Simulation summary

| Crystal | Space group | Case | Theory | Remark | Result | measured |
|---|---|---|---|---|---|---|
| PrCu2O4 | C2/c | - | GGA-PBE | - | V/N 12.2 Å³/atom | - |
| Rb2PbMgBr6 | C2/m | gap: HSE06, wavelength: 589, thickness: 500 | an independent-particle absorption spectrum (r²SCAN, shifted to HSE06's gap) | - | V_d 21.5 | - |
| RbCuThS3 | Cmcm | - | r²SCAN | - | V/N 26.4 Å³/atom | - |
| calcium selenogallate | Cc | - | HSE | - | calculated bandgap energy 3.09 eV | - |
| Sr₃Co₂O₅I₂ | C2/m | - | r²SCAN | - | maximum magnetic moment on an individual atom 2.64 Bohr magnetons; volume magnetization μ_0M 0.00 T; FM stabilisation energy against the most favourable competing order -122 meV per magnetic atom | - |
| AgRhF4 | P-421m | - | r²SCAN+rVV10 | - | total magnetic moment per atom 0.00 μ_B/atom | - |
| Cu₂Mn₃O₈ | C2/m | - | r²SCAN | - | crystallographic density D_x 4.86 g/cm³; cohesive energy E_c 4.59 eV per atom; total density of states (TDOS) at E_F 0.077 per eV per atom | density 5.23 g/cm³ (monoclinic, single crystal, directly measured density, not X-ray) |
| Lu₆O₇S₂ | Pm | - | GGA-PBE | - | total magnetic moment per atom 0.00 μ_B/atom | - |
| LuHfFe₄ | F4̄3m | - | r²SCAN | - | maximum magnetic moment on an individual atom 2.49 Bohr magnetons; volume magnetization μ_0M 0.93 T; magnitude of the spin polarisation of the Fermi-level density of states 21 %; FM stabilisation energy against the most favourable competing order 130 meV per magnetic atom | - |
| ordered BaW₀.₅Mo₀.₅O₃ | I4/mmm | - | r²SCAN+U | - | V/N 13.8 Å³/atom | - |
| ordered ZrI₁.₂₅Br₀.₇₅ | Pm | no spin | HSEsol | - | calculated bandgap energy 0.65 eV | - |
| CsFeCrTe₂ | I4̄m2 | - | r²SCAN+rVV10 | the magnetic order is undecided | maximum magnetic moment on an individual atom 3.73 Bohr magnetons; volume magnetization μ_0M 0.08 T; magnitude of the spin polarisation of the Fermi-level density of states 100 %; FM stabilisation energy against the most favourable competing order -309.9 meV per magnetic atom | - |
| Na₂CrBr₄ | C2/m | - | r²SCAN+rVV10 | - | crystallographic density D_x 3.59 g/cm³; energy relative to competing phases 18 meV/atom; cohesive energy E_c 3.14 eV per atom | - |
| Ca2HfO4 | Pbam | - | HSE | - | calculated E_g^dir 5.48 eV | - |
| KMn₃O₆ | P2₁/m | - | r²SCAN | - | V/N 14.4 Å³/atom | - |
| GdNi3Sn2 | P6/mmm | - | r²SCAN | - | maximum magnetic moment on an individual atom 7.20 Bohr magnetons; volume magnetization μ_0M 0.84 T; magnitude of the spin polarisation of the Fermi-level density of states 2 %; FM stabilisation energy against the most favourable competing order 6 meV per magnetic atom | - |
| RbSbF6 | R-3 | - | GGA-PBE | - | enthalpy of formation -2.55 eV per atom | - |
| Fe₁₅MoO₂₄ | P3̄m1 | - | r²SCAN+U | - | crystallographic density D_x 5.01 g/cm³; energy relative to competing phases 56 meV/atom | - |
| ScFe6Co6 | C2/m | - | r²SCAN | - | total magnetic moment per atom 2.09 μ_B/atom | - |
| Cs2CrCl6 | Fm-3m | - | r²SCAN+U+rVV10 | - | enthalpy of formation -1.69 eV per atom | - |
| TlBa₂RuO₆ | C2/m | - | r²SCAN | - | total magnetic moment per atom 0.00 μ_B/atom | - |
| Ba2ScOsO6 | Fm-3m | species: O2, start: crystal | r²SCAN | - | energy liberated on incorporation of O₂ 0.58 eV per molecule; first-step O₂ uptake by mass 4.0 % | - |
| Li₂AgF₄ | I4/mmm | - | r²SCAN | - | V/N 11.7 Å³/atom | - |
| Rb₅Ca₂Y₅Se₁₂ | Pm | - | r²SCAN+rVV10 | - | relative mass loss Δm/m_0 for the first Se removal step 41.6 % | - |
| LiB₄F₁₃ | P1 | - | HSE | - | calculated bandgap energy 11.25 eV | - |
| TlGaSnSe₄ | P2 | - | r²SCAN | - | V/N 30.9 Å³/atom | - |
| Fe₃VO₆ | Pna2₁ | - | r²SCAN+U | - | crystallographic density D_x 4.89 g/cm³ | - |
| WSeBr₄ | P1̄ | - | HSE | - | calculated E_g^dir 2.09 eV | - |
| La₄N₂Te₃ | Pnnm | - | HSE | - | calculated E_g^dir 1.26 eV; crystallographic density D_x 5.94 g/cm³ | - |
| KLaCo₄As₄ | P4/mmm | - | r²SCAN | - | enthalpy of formation -0.54 eV per atom | - |
| CaAcF5 | P4/mmm | - | r²SCAN | - | calculated E_g^dir 7.61 eV | - |
| MnScO₃ | Cc | - | r²SCAN | - | crystallographic density D_x 4.53 g/cm³; cohesive energy E_c 6.07 eV per atom | MnScO3 (hexagonal, LuMnO3 type, P63cm): density 4.48 g/cm³ (X-ray) |